| compound | space group | case | functional | remark | result | experiment |
|---|---|---|---|---|---|---|
| Hf3ZrC4 | R-3m, No. 166 | - | AM05 | - | calculated band gap 0.00 eV | - |
| cadmoselite (cadmium selenide) | - | - | PBEsol | - | electron effective mass 0.05 m_0 | electron mass 0.13 m_e (wurtzite, 300 K) |
| AgBP2S6 | - | free-standing 2D crystal, biaxial strain ε∥ = +0.75% | PBE | - | lowest ω_opt(Γ) (< 0 if imaginary) 36.66 cm-1 | - |
| SiO2 | P6222 | - | PBE | - | length of lattice vector a 5.107 Å; unit-cell edge length c 5.588 Å; volumetric mass density 2.371 g/cm^3; mean nearest-neighbour (NN) spacing 1.623 Å; d_min(Si–any atom) 1.623 Å | a = 5.01, c = 5.47 Å (β-quartz), density 2.533 g/cm³ (β-quartz) |
| FeSe | P63/mmc | - | r2SCAN+rVV10 | - | net magnetic moment μ 1.34 μB per atom | - |
| Pd2TiNiGe2 | P-6m2, No. 187 | - | LDA | - | near-Fermi-level density of states (DOS, window half-width ≈ 0.2 eV) 0.698 states/eV per atom | - |
| Cs2CuInBr6 | P4/mmm, No. 123 | - | PBEsol | - | near-Fermi-level density of states (DOS, window half-width ≈ 0.2 eV) 0.146 states/eV per atom | - |
| AgCuAl2Se4 | I-4, No. 82 | - | PBEsol | - | C13 57.98 GPa; C33 86.23 GPa; C44 30.57 GPa; Poisson's ratio (Voigt–Reuss–Hill average) 0.346; longitudinal wave speed cL in a polycrystal 4.457 km/s; vt (polycrystal) 2.163 km/s | - |
| Mg3Hf2O7 | Cmc21 | +1.5% biaxial strain in the (001) plane | r²SCAN | - | length of lattice vector a 18.77 Å; length of lattice vector b 5.404 Å; unit-cell edge length c 5.391 Å; volumetric mass density 6.583 g/cm^3; mean nearest-neighbour (NN) spacing 2.028 Å; minimum distance from Hf to its nearest neighbors 2.043 Å | - |
| AgSbO2 | P4mm, No. 99 | - | PBE0@PBE | doubtful: the step to a band edge, which was taken from another method's bands, may not hold here | calculated smallest direct gap 2.970 eV | - |
| BiTiO3 | Pm-3m, No. 221 | - | PBEsol | - | near-Fermi-level density of states (DOS, window half-width ≈ 0.2 eV) 0.450 states/eV per atom | - |
| MgHg2ZnO4 | Pmmm, No. 47 | at 16 GPa | PBE | - | near-Fermi-level density of states (DOS, window half-width ≈ 0.2 eV) 0.149 states/eV per atom | - |
| GaBN2 | P-4m2 | - | r²SCAN | - | electron effective mass 0.46 m_0 | - |
| Ba2CuS3 | P-6, No. 174 | at 6 GPa | PBEsol | - | largest atomic spin magnetic moment 0.000 μ_B | - |
| Al2AsSb | R3m, No. 160 | - | PBE+D3(BJ) | - | hole conductivity effective mass (directional harmonic mean) 0.203 m_0; polycrystalline shear modulus in the Voigt-Reuss-Hill approximation 34.90 GPa; E_VRH 87.83 GPa; C11 112.6 GPa; C12 36.56 GPa | - |
| AlBN2 | P-6m2, No. 187 | - | rSCAN | - | calculated band gap 2.87 eV | - |